BaPCl (Cc, monoclinic), -3% (001) biaxial strain | PET-OMAD-S (machine-learned potential) | volume 28.8 Å³ per atom